RPBE on rescaled rev-vdW-DF2 geometries predicts that Pd in place of one W atom 2.2 Å below the W(110) surface (remark: the same calculation in rev-vdW-DF2 missed its lab check on pure metals) has an E$_{f}$(Pd_W) with respect to solid Pd and W of 1.19 eV and an energy of segregation from the corresponding site 4.4 Å deep to this site (negative if favorable) of -0.06 eV.
RPBE on rescaled rev-vdW-DF2 geometries predicts that Nb filling a single Ni vacancy 3.8 Å beneath the δ-Ni$_{2}$Si(100) surface with Ni termination (axes b < a < c) (remark: the same calculation in rev-vdW-DF2 missed its lab check on pure metals; the clean slab may be magnetic; a whole plane shifted sideways, so it may depend on the slab's size) has a formation energy of substitutional Nb on the Ni site, referenced to solid Nb and ferromagnetic solid Ni of 1.18 eV.
rev-vdW-DF2 predicts that Sc in place of one Ru atom 4.2 Å below the Al/Ru-terminated RuAl(110) surface (remark: this method missed its lab check on pure metals) has an E$_{f}$(Sc_Ru) with respect to solid Sc and Ru of 0.27 eV.
r²SCAN+rVV10 on rescaled rev-vdW-DF2 geometries gives the W_Ni defect 4.3 Å beneath the Al-terminated (100) surface of NiAl (remark: the same calculation in rev-vdW-DF2 missed its lab check on pure metals; the clean slab may be magnetic) a formation energy of substitutional W on the Ni site, referenced to solid W and ferromagnetic solid Ni of 2.81 eV.
PBEsol on r²SCAN geometries predicts that substitutional Sb on the Cu site in amorphous Cu$_{50}$Zr$_{50}$ (mean over sites) (remark: not checked against measurements; a learned potential made the glass) has an E$_{sub}$ (vs. bulk Sb and bulk Cu) of -0.80 eV.
r²SCAN+rVV10 on rescaled rev-vdW-DF2 geometries predicts that the Ta_Si defect 5.4 Å beneath the Sc-terminated (010) surface of ScSi (axes c < a < b) (remark: the same calculation in rev-vdW-DF2 missed its lab check on pure metals; run without spin, though it may be magnetic) has an E$_{f}$(Ta_Si) with respect to solid Ta and Si of 4.16 eV.
r²SCAN+rVV10 on rescaled rev-vdW-DF2 geometries predicts that the Ru(0001) slab with a single Ir-for-Ru substitution at 4.2 Å depth (remark: the same calculation in rev-vdW-DF2 missed its lab check on pure metals) has an E$_{f}$(Ir_Ru) with respect to solid Ir and Ru of -0.25 eV.
PBEsol on r²SCAN geometries gives substitutional Ti on the W site in amorphous W$_{50}$Si$_{20}$N$_{30}$ (mean over sites) (remark: not checked against measurements; a learned potential made the glass) an E$_{sub}$ (vs. bulk Ti and bulk W) of -1.88 eV.
RPBE on rescaled rev-vdW-DF2 geometries gives Ag in place of one Ti atom 2.2 Å below the TiN(100) surface (remark: the same calculation in rev-vdW-DF2 missed its lab check on pure metals; run without spin, though it may be magnetic) an E$_{f}$(Ag_Ti) with respect to solid Ag and Ti of 6.17 eV and an energy of segregation from the corresponding site 4.2 Å deep to this site (negative if favorable) of -0.36 eV.
r²SCAN+rVV10 on rescaled rev-vdW-DF2 geometries gives Pt in place of one Ni atom in the top plane of the ferromagnetic Ni(111) surface (remark: the same calculation in rev-vdW-DF2 missed its lab check on pure metals) a formation energy of substitutional Pt on the Ni site, referenced to solid Pt and ferromagnetic solid Ni of -0.67 eV and an energy of segregation from the corresponding site 4.0 Å deep to this site (negative if favorable) of -0.46 eV.
BEEF-vdW on rescaled rev-vdW-DF2 geometries predicts that Nb in place of one Si atom 1.9 Å below the Co/Si-terminated CoSi2(110) surface (remark: the same calculation in rev-vdW-DF2 missed its lab check on pure metals) has an E$_{f}$(Nb_Si) with respect to solid Nb and Si of 0.30 eV and an energy of segregation from the corresponding site 3.8 Å deep to this site (negative if favorable) of -0.19 eV.
r²SCAN+rVV10 on rescaled rev-vdW-DF2 geometries predicts that Sc in place of one Si atom in the top plane of the Mo/Si-terminated tetragonal MoSi2(110) surface (remark: the same calculation in rev-vdW-DF2 missed its lab check on pure metals) has an E$_{f}$(Sc_Si) with respect to solid Sc and Si of -0.36 eV and an energy of segregation from the corresponding site 4.5 Å deep to this site (negative if favorable) of -1.59 eV.